First-principles data

compound	space group	system	theory	remark	result
zinc-blende InP	-	H interstitial, total spin moment of 1 μB in the 0 charge state and 0 μB in the -1 charge state, with a metastable structure in the 0 charge state	DD-r2SCAN	one charge is never the lowest (negative U)	acceptor level (0/1-) above Ev 0.57 eV; acceptor level (0/1-) below Ec 0.90 eV
substitutional defect Al_Mo in an unsupported 2H-MoSe2 sheet one monolayer thick	-	-	hybrid DFT (HSE06)	a charge is only barely stable; such values missed their lab check	double acceptor level (1-/2-) above Ev 1.91 eV; double acceptor level (1-/2-) below Ec 0.07 eV; absolute (-1/-2) transition level (vacuum level = 0) -3.82 eV
ZnTe	#216	Sn substitutional on Zn	r2SCAN+rVV10 with HSE06 band edges	spin-orbit coupling matters here, and is left out	double donor level (2+/1+) above Ev 0.64 eV; double donor level (2+/1+) below Ec 1.69 eV; donor level (1+/0) above Ev 1.05 eV; donor level (1+/0) below Ec 1.28 eV
GeSi3	#115	I substitutional on Ge, chemically ordered alloy	hybrid DFT (HSE06)	this method missed its lab check	donor level (1+/0) above Ev 0.83 eV; donor level (1+/0) below Ec 0.10 eV
excess Ir atom in non-crystalline Si3N4	-	averaged over cells with only the lowest-energy site of each counted	HSE06 on r2SCAN geometries	not checked against measurements; a learned potential made the glass; the guest binds to a flaw of the glass in some cells; charge or spin leaves the guest in some cells; an electronic state is unsure	triple donor level (3+/2+) above Ev 0.71 eV
cristobalite-like GeSe2	I-42d	interstitial Mg	hybrid DFT (HSE06)	a lower state may be missing; the host's gap may be too narrow; this method missed its lab check	transition level (2+/0) above Ev 1.49 eV; transition level (2+/0) below Ec 0.99 eV
O-for-Se substitution in suspended single-layer SnSe with puckered (phosphorene-like) structure	-	-	hybrid DFT (HSE06)	an unsure charge correction; such values missed their lab check	transition level (2+/0) above Ev -0.20 eV; transition level (2+/0) below Ec 1.80 eV; absolute (+2/0) transition level (vacuum level = 0) -4.97 eV
monoclinic ZrO2	P21/c	Re on Zr's site, net spin 0 μB at charge +3 and 1 μB at charge +2	hybrid DFT (HSE06)	-	triple donor level (3+/2+) above Ev 1.45 eV; triple donor level (3+/2+) below Ec 3.84 eV
an adatom of O on free-standing monolayer GaSe	-	-	r2SCAN+rVV10	the same atoms are lower as another defect; such values missed their lab check	acceptor level (0/1-) above Ev 2.78 eV; acceptor level (0/1-) below Ec -0.19 eV; absolute (0/-1) transition level (vacuum level = 0) -3.30 eV; double acceptor level (1-/2-) above Ev 2.95 eV; double acceptor level (1-/2-) below Ec -0.36 eV; absolute (-1/-2) transition level (vacuum level = 0) -3.13 eV
substitutional defect Zn_Sn in an unsupported SnO sheet one monolayer thick	-	-	r2SCAN+rVV10	the carrier is lower when delocalised; such values missed their lab check	double donor level (2+/1+) above Ev -1.13 eV; double donor level (2+/1+) below Ec 4.55 eV; absolute (+2/+1) transition level (vacuum level = 0) -6.99 eV
α-GeSe	#62	N substitutional on Se	DD-RSH-CAM	not converged with the cell's size; a charge may not be stable; this method missed its lab check	donor level (1+/0) above Ev 0.06 eV; donor level (1+/0) below Ec 1.23 eV; acceptor level (0/1-) above Ev 0.18 eV; acceptor level (0/1-) below Ec 1.12 eV
substitutional O on one Te site with an adjacent Te vacancy on the opposite side of free-standing monolayer 2H-MoTe2	-	-	rev-vdW-DF2	such values missed their lab check	acceptor level (0/1-) above Ev 1.12 eV; acceptor level (0/1-) below Ec -0.02 eV; absolute (0/-1) transition level (vacuum level = 0) -3.96 eV